DFT results

r2SCAN+D4 gives the point defect $\mathrm{Cl_{N}}$ in rock-salt gallium nitride in Fm-3m, cubic (substitution level 1/27) a ΔE$_{sub}$ of 3.50 eV.
HSE06 gives Y5Sc3Sb8 in R-3m a computed energy gap between occupied and unoccupied states of 0.000 eV.
PBEsol gives Al$_{5}$S$_{8}$ in F-43m, cubic an average volume per atom of 18.2 Å3/atom.
r2SCAN+rVV10+SOC predicts that the point defect $\mathrm{Ga_{Hg}}$ in Ag$_{2}$HgS$_{4}$Si in Pmn2$_{1}$, orthorhombic (substitution level 1/4) has a computed largest spacing between adjacent energy levels near the Fermi level of 0.564 eV and a computed energy gap between occupied and unoccupied states of 0.000 eV.
r2SCAN predicts that CoO$_{6}$Pt$_{2}$(10-11) surface in P-31m, trigonal (12.0 Å thick) has an average nearest-neighbor distance of 1.954 angstrom, a film thickness measured between the outermost atomic centers of 11.57 angstrom and a separation of the closest pair of atoms of 1.859 angstrom.
r2SCAN gives AsMn$_{2}$V in Fm-3m, cubic a density of electronic states g(E) within roughly 0.2 eV on either side of the Fermi level of 0.258 states/eV per atom, a mean Fermi speed of 2.169 10⁵ m/s, an isotropic shear modulus μ (Hill approximation) of 122.2 GPa, a Young's modulus E in the Hill approximation of 316.7 GPa, a second-order elastic constant C$_{11}$ of 442.8 GPa and a second-order elastic constant C$_{12}$ of 167.5 GPa.
rev-vdW-DF2 predicts that the point defect $\mathrm{In_{Al}}^{0}$ in AlCaInS$_{4}$ in Cmcm, orthorhombic (vs. pure elements, 28 atoms/cell) (remark: doubtful: it includes the strain energy of another functional's geometry) has a formation energy of 1.62 eV.
PET-OMat-S (machine-learned potential) gives CdGeK$_{2}$Se$_{4}$(1 0 0) surface in I-4, tetragonal (3.8 Å thick) a specific surface energy of 0.23 J/m².